Computed values

Au3TiZn2 (No. 123) was studied in PBEsol, where its magnetic moment equals 0.11 Bohr magnetons per atom.
Within PBEsol, a (110)-oriented CN4VZr4 surface (No. 107) (4.5-Å-thick slab) is found to have a magnetic moment of 0.00 Bohr magnetons per atom.
Within HSE06, a (100)-oriented N2VZr2 surface (No. 12) (9.0-Å-thick slab) (remark: doubtful) is found to have a magnetic moment of 0.31 Bohr magnetons per atom.
Ni5Au (Cmmm) was studied in r²SCAN, where its magnetic moment equals 0.61 Bohr magnetons per atom.
Ba3FeNb2O9 (No. 164) was studied in HSE06, where its magnetic moment equals 0.27 Bohr magnetons per atom.
CdFeGe2O6 (No. 15) was studied in PBEsol, where its magnetic moment equals 0.41 Bohr magnetons per atom.
Within HSE06, a (11-20)-oriented slab of O7PV3 (thickness: approx. 8 Å, indexing: ordered cell, substitution: Mn for outermost V) is found to have a magnetic moment of 0.73 Bohr magnetons per atom.
The (11-20) surface of Mg2NiO3 (P-3m1) (6.0 Å film) was studied in HSE06, where its magnetic moment equals 0.33 Bohr magnetons per atom.
CoFe2MnNi6Pd6 (No. 107) was studied in r²SCAN, where its magnetic moment equals 1.17 Bohr magnetons per atom.
ErO8P2Sc (No. 119) was studied in r2SCAN+rVV10, where its magnetic moment equals 0.25 Bohr magnetons per atom.
ErFe2Si2 (I4/mmm) was studied in HISS, where its magnetic moment equals 1.03 Bohr magnetons per atom.
Within PBEsol, the (101) surface of Zr5VRu4 (P4/mmm) (12.7 Å film) is found to have a magnetic moment of 0.02 Bohr magnetons per atom.
Within HSEsol, the (110) surface of Cs2NaCrF6 (Fm-3m) (9.2 Å film) is found to have a magnetic moment of 0.30 Bohr magnetons per atom.
Within PBEsol, CrGa2O6Sc (No. 146) is found to have a magnetic moment of 0.30 Bohr magnetons per atom.
Within r²SCAN, Al2Co3NiPtTi3 (No. 8) is found to have a magnetic moment of 0.47 Bohr magnetons per atom.
Within LDA, a (010)-oriented CoCrP2 surface (No. 11) (9.2-Å-thick slab) is found to have a magnetic moment of 0.11 Bohr magnetons per atom.
Within HSE06, a (100)-oriented orthorhombic CaO3V surface (8.0-Å-thick slab) is found to have a magnetic moment of 0.20 Bohr magnetons per atom.
a (100)-oriented Cr2O6Re surface (No. 136) (9.0-Å-thick slab) was studied in TASK, where its magnetic moment equals 0.78 Bohr magnetons per atom.
Within PBEsol, Cu8Ti3 (No. 12) is found to have a magnetic moment of 0.05 Bohr magnetons per atom.
A (100) film of Co2Pd2Ni5 (about 10 Å thick (on the ordered crystal's own axes)) was studied in r²SCAN, where its magnetic moment equals 0.93 Bohr magnetons per atom.
a (11-20)-oriented Cu2NiRu surface (No. 160) (6.4-Å-thick slab) was studied in HSE06 (remark: doubtful: the cells may be in different spin or electronic states, so their differences needn't come from the stated change), where its magnetic moment equals 0.52 Bohr magnetons per atom.
The (11-20) surface of V3CoNi2Si3 (P3m1) (3.7 Å film) was studied in r2SCAN+rVV10 (remark: doubtful: the run may have ended in a false, metastable or unconverged electronic or spin state), where its magnetic moment equals 0.69 Bohr magnetons per atom.
A (110) film of GdAl (about 8 Å thick, with In for the outermost Al) was studied in LDA, where its magnetic moment equals 3.67 Bohr magnetons per atom.
Within LDA, Fe2CoNi3 (P-3m1) is found to have a magnetic moment of 1.33 Bohr magnetons per atom.